1. Ge1 Mn2 Rh3 (#164): r2SCAN formation energy per atom -0.58 eV/atom
2. Bi1 Na1 S2 (#8): r2SCAN formation energy per atom -0.77 eV/atom
3. Ag1 Hg1 La4 Ni8 Sb6 (#121): WC (remark: doubtful: it includes the strain energy of another functional's geometry) formation energy per atom -0.57 eV/atom
4. NaGaSe2 (Ibam): r2SCAN+D3(BJ) formation energy per atom -1.02 eV/atom
5. Au6 In1 (#148): HSE06 formation energy per atom -0.03 eV/atom
6. Al2 Cd1 O4 (#111): optB88-vdW (remark: doubtful: it includes the strain energy of another functional's geometry) formation energy per atom -2.57 eV/atom; vs measured: Al2 Cd1 O4 (phase not stated): formation enthalpy -1919 kJ/mol (298 K)
7. Pt2 Se3 Ta1 Te3 (#156): rev-vdW-DF2 formation energy per atom -0.37 eV/atom
8. Co1 Ge1 Pt1 Si1 (#99): HSE06 (remark: doubtful: a missing or small moment may come from starting with too little spin, or none) formation energy per atom -0.21 eV/atom
9. NiVO4 (P2/c): BLYP (remark: doubtful: it includes the strain energy of another functional's geometry) formation energy per atom -1.81 eV/atom
10. GdNiAl4Ge2 (R-3m): PBEsol formation energy per atom -0.52 eV/atom
11. Al3 Co6 Hf2 Mo1 (#123): PBEsol (remark: doubtful) formation energy per atom -0.39 eV/atom
12. Ba2 Bi4 Ca1 Li4 Sr1 (#12): PBEsol formation energy per atom -0.87 eV/atom
13. N1 Nb2 (#136): RPA@r2SCAN formation energy per atom -0.87 eV/atom; vs measured: N1 Nb2 (phase not stated): formation enthalpy -252.7 kJ/mol (298 K)
14. V2Pt2Se5Te3 (P3m1): rev-vdW-DF2 formation energy per atom -0.42 eV/atom
15. Co2 Cu1 (#140): MS-PBEl (remark: doubtful: it includes the strain energy of another functional's geometry) formation energy per atom 0.37 eV/atom
16. Mo3 Nb2 Ta1 (#139): LDA (remark: doubtful: it includes the strain energy of another functional's geometry) formation energy per atom -0.13 eV/atom
17. Br4 Cl2 Cs2 Os1 (#139): r2SCAN formation energy per atom -1.33 eV/atom
18. PbGe7SeTe7 (Cm): r2SCAN formation energy per atom -0.09 eV/atom
19. B2 O6 Pb1 Sn1 (#148): HSE06 formation energy per atom -2.06 eV/atom
20. Mo1 Ni5 (#189): OFR2 formation energy per atom -0.04 eV/atom
21. Ag8 Sn1 (#139): HSE06 formation energy per atom -0.01 eV/atom
22. C5H5NTe3 (#2): r2SCAN+D3(BJ) formation energy per atom 0.29 eV/atom
23. Al1 As3 Ga2 (#36), Cmc21 order with 33% unlike pairs: r2SCAN formation energy per atom -0.50 eV/atom
24. Bi2 Ga1 In1 (#38): MACE-MPA-0 (machine-learned potential) formation energy per atom 0.03 eV/atom